formula	space group	system	experiment	theory	remark	result
W4MoS6Te4	-	P substituting for S (site 2 of 6) in a sheet, 1 in 18	-	hybrid DFT (HSE06)	doubtful: it includes the strain energy of another functional's geometry	substitution energy 1.92 eV
Cu4Pt3	R3m	-	-	PET-OMat-S (machine-learned potential)	-	Hill shear modulus 69.17 GPa; Hill-averaged Young's modulus 184.2 GPa; elastic stiffness c11 319.6 GPa; elastic stiffness c12 128.1 GPa; elastic stiffness c13 120.0 GPa; elastic stiffness c33 270.4 GPa
Ge3SeTe2 (11-20)	P3m1	6.1 Å thick film	-	DFT (r2SCAN)	-	specific surface energy 0.36 J/m²
Cd3Ag2Au4	C2/m	-	-	DFT (r2SCAN)	-	avg. distance from Cd to its 11 NNs 2.945 Å
Cu3Sr	C2/m	point defect N_i^0, 36-atom supercell	-	r2SCAN+SOC	-	DOS within ~0.4 eV of E_F 0.409 states/eV per atom
Sn2Si6C7Ge	Cm	point defect V_Si^0 (site 3 of 6), 32-atom host supercell, chemical potentials taken from the elemental phases	-	PET-OMAD-S (machine-learned potential)	doubtful: the cell, or its vacuum, may be too small for this result	energy of formation 4.37 eV
Ti4SbN2S	P-6m2	point defect V_Sb^0, 32-atom host supercell, chemical potentials taken from the elemental phases	-	DFT (LDA)	doubtful: it includes the strain energy of another functional's geometry	energy of formation 1.75 eV
VInSe2 (11-20)	P-6m2	8.2 Å thick film	-	DFT (PBEsol)	-	DOS within ~0.2 eV of E_F 0.667 states/eV per atom
Ag2CaLi2As2 (10-11)	R-3m	3.7 Å thick film	-	DFT (PBEsol)	-	theoretical energy gap 0.00 eV
Mn2MgO4	Fddd	-	-	GW (G₀W₀@r2SCAN)	-	theoretical widest DOS gap near the Fermi level E_F 2.941 eV; theoretical occupied-unoccupied gap 2.941 eV
Ni6Pd	I4/mmm	point defect Au_Ni (site 2 of 3), 1 in every 30 substituted	-	DFT (r2SCAN)	-	DOS within ~0.4 eV of E_F 1.187 states/eV per atom; degree of spin polarisation around E_F -73.66 %; total magnetization of the cell 23.37 Bohr magnetons; largest single-site spin moment (m_max) 0.852 Bohr magnetons
Eu (11-20)	P63/mmc	11.4 Å thick film	bulk Eu (phase not stated): band gap 0 eV (metallic, no gap)	hybrid DFT (HSE06)	-	theoretical energy gap 0.00 eV
YbLaH2O4	Pm	-	-	mBEEF	doubtful	orientationally averaged effective hole mass (harmonic average) 2.197 m_e
Cu3RuY4	P4/mmm	-	-	PET-OMat-S (machine-learned potential)	-	Hill shear modulus 35.17 GPa; Hill-averaged Young's modulus 91.76 GPa; elastic stiffness c11 130.5 GPa; elastic stiffness c12 52.61 GPa; elastic stiffness c13 55.69 GPa; elastic stiffness c33 115.5 GPa
Co2La3Ge4	C2/m	-	-	hybrid DFT (HSE06)	-	DOS within ~0.2 eV of E_F 0.313 states/eV per atom
MgAs3P	Pc	-	-	PET-OMat-S (machine-learned potential)	-	Hill shear modulus 27.31 GPa; Hill-averaged Young's modulus 68.19 GPa; highest zone-center phonon frequency of the computed cell 360.7 cm-1; energy relative to the composition-weighted average of MgP4 and MgAs4 in their P21/c forms 22.85 meV per atom; Poisson's ratio (Voigt–Reuss–Hill average) 0.248; aggregate compressional wave velocity V_P 4.492 km s⁻¹
PtIrYSi2	P4/nmm	point defect Pt_Ir^0, 40-atom supercell	-	r2SCAN+SOC	-	DOS within ~0.4 eV of E_F 0.308 states/eV per atom
Zn3Mg2S4Se	I-4m2	point defect P_S (next to 4 Zn), 1 in every 12 substituted	-	hybrid DFT (HSE06)	-	substitution energy 2.83 eV
Al6AgCa	P4/mmm	point defect Al_Ca^0, 32-atom host supercell, chemical potentials taken from the elemental phases	-	WC	doubtful: it includes the strain energy of another functional's geometry	energy of formation 2.39 eV
NaHCN2	Pbcm	point defect P_N (4-fold site), dopant: P, 6.25%	-	DFT (LDA)	-	theoretical widest DOS gap near the Fermi level E_F 3.007 eV; theoretical occupied-unoccupied gap 3.007 eV
CoFe5Mn2	P3m1	-	-	DFT (PBEsol)	-	DOS within ~0.2 eV of E_F 1.244 states/eV per atom; Hill shear modulus 188.4 GPa; Hill-averaged Young's modulus 472.2 GPa; elastic stiffness c11 568.7 GPa; elastic stiffness c12 210.0 GPa; elastic stiffness c13 166.6 GPa
GaBa	P63/mmc	point defect Ga_Ba^0, 24-atom supercell	-	DFT (PBEsol)	doubtful	DOS within ~0.4 eV of E_F 0.819 states/eV per atom
TaZr2Hf3N6	P3m1	-	-	WC	-	DOS within ~0.4 eV of E_F 0.284 states/eV per atom
CaMgAuIn	C2/m	(110) surface, 12.4 Å film	-	PET-OMAD-S (machine-learned potential)	-	specific surface energy 0.93 J/m²